Crystal & Space group & System & Theory & Substitution energy [eV] \\
\hline
Mg$_2$Pd$_3$Sn$_2$ & R3m, #160 & silver at the palladium position (AgPd) (site 2 of 3), substituted fraction x = 1/12 & MACE-MPA-0 (machine-learned potential) & 1.18 \\
PdNiGe & P4/nmm & Cr substituting for Ge, 1 in 8 & PET-OMat-S (machine-learned potential) & 2.32 \\